The Hf_Al–V_O complex in theta-aluminum(III) oxide (C2/m, monoclinic) (charge 0, spin 1/2, on the Al site with 6 O at a mean 1.93 Å and the O site with 3 Al at a mean 1.79 Å, about Cs symmetry, nucleus: O with 3 Al at 1.78 to 1.87 Å, 3.95 Å from the atom with the most spin, mean of 2 alike) was studied in r2SCAN on HSE06 geometries (remark: in a test radical the isotropic part was over 25% off the all-electron value), where its isotropic hyperfine parameter a for ¹⁷O equals 1.65 MHz and its ¹⁷O dipolar hyperfine coupling T (A∥ = a_iso + 2T) equals -1.06 MHz. Within PBEsol on HSE06 geometries, Ag on Hf's site in monoclinic HfO2 (P21/c) (charge -2, spin 1/2, about C1 symmetry, nucleus: O with 2 Hf at 1.97 to 2.07 Å and 1 Ag at 2.07 Å, 2.07 Å from the atom with the most spin) is found to have an isotropic hyperfine parameter a for ¹⁷O of -46.5 MHz, a ¹⁷O dipolar hyperfine coupling T (A∥ = a_iso + 2T) of -17.4 MHz, a ¹⁷O NQCC of -3.09 MHz and a Voronoi spin population of the atom of 0.110 electrons. Within r2SCAN on HSE06 geometries, the La_Zr–V_O complex in monoclinic zirconium(IV) oxide (P21/c, monoclinic) (charge -2, spin 1/2, on the O site with 3 Zr at a mean 2.09 Å, about C1 symmetry, nucleus: O with 4 Zr at 2.15 to 2.25 Å, 2.2 Å from the atom with the most spin) (remark: in a test radical the isotropic part was over 25% off the all-electron value) is found to have an isotropic hyperfine parameter a for ¹⁷O of -4.38 MHz and a ¹⁷O dipolar hyperfine coupling T (A∥ = a_iso + 2T) of -4.32 MHz.